| formula | space group | system | theory | integrated d spin density inside the atomic PAW sphere [electrons] |
|---|---|---|---|---|
| wurtzite AlN | P63mc | Li on Al's site, charge +1, spin 3/2, about C3v symmetry, nucleus: Li with 4 N at 2.01 to 2.10 Å, part of the defect, 2.09 Å from the atom with the most spin | HSE | 0.001 |